DFT results

1. monoclinic LuNiO3(010) surface (P2_1/c, #14), outermost layer 2 O, subsurface Lu: r2SCAN m_loc of the uppermost Ni sites 0.86 μ_B
2. monoclinic FeHC5O4(11-1) surface (C2/m, #12), outermost layer O, subsurface FeHC: r2SCAN m_loc of the uppermost Fe sites 3.25 μ_B